Formula  Space group  Case  Method  Remark  Highest Γ-point phonon frequency [cm-1]
NiV2  Fmmm  biaxially strained by +1% in the (010) plane  r²SCAN  without LO-TO splitting  289
gamma-P3N5  Imm2  at 8 GPa  PBEsol  without LO-TO splitting  1170
NaKAuP  Ama2  -  MACE-MPA-0 (machine-learned potential)  without LO-TO splitting  309
Ni5Ag  Cmmm  on the lattice of Ni5In  r²SCAN  without LO-TO splitting  252
Cd8S6SeTe  R3m  +2% strain along [0001], no Poisson relaxation  PBEsol  without LO-TO splitting  282
Cu2Pt  Cmcm  -  PET-OMat-S (machine-learned potential)  without LO-TO splitting  216
Cl6Na2SnZn  R3  keeping the Na2CdSnCl6 lattice  PET-MAD-S 1.6 (machine-learned potential)  without LO-TO splitting  263
SnGeSeTe  Pm  -  PBEsol  without LO-TO splitting  166
MgHgO2  R-3m  -1% uniaxial strain along [1-100]  PBEsol  without LO-TO splitting  667
CaCdZn2S4  Amm2  -  MACE-MPA-0+D3(BJ) (machine-learned potential)  without LO-TO splitting  317
AgAu3Cu2  P4/mmm  -  LDA  doubtful: it relaxed to a cell whose proportions differ from the given one's by over 8%; without LO-TO splitting  220
InNi5  Cmmm  -  PBEsol  without LO-TO splitting  270
In5Al2P4As3  R3m  +1.6% biaxial strain in the (0001) plane  r²SCAN  without LO-TO splitting  432
PtRh  Pm-3m  -  PBEsol  without LO-TO splitting  174
Ag2AsCuTe4  I-4  biaxially strained by +2% in the (110) plane  PET-OMAD-S (machine-learned potential)  without LO-TO splitting  189
Th3Te3H3IBr2  Cm  -  HSE06+D3(BJ)  without LO-TO splitting  1102
F  R-3m  -  LDA  without LO-TO splitting  990
CoGeTi  P6_3/mmc  -  LDA  without LO-TO splitting  355
Cd3Hg3S4Se2  Cm  -  Stillinger-Weber (force field)  without LO-TO splitting  354
MnSi4  Im-3m  -  LDA  without LO-TO splitting  531
Cu2AlBS4  I-4  -  SevenNet-0 (machine-learned potential)  without LO-TO splitting  550
Ba4Ge3O10  I4/mmm  -0.75% [110] uniaxial strain  HSE06  without LO-TO splitting  616
O6Ra2SZn  Fm-3m  -  PBEsol  doubtful: two programs disagree under PBEsol; without LO-TO splitting  599
Cs3RbTe2  P-4m2  at a pressure of 0.5 GPa  r2SCAN+D3(BJ)-ATM  without LO-TO splitting  89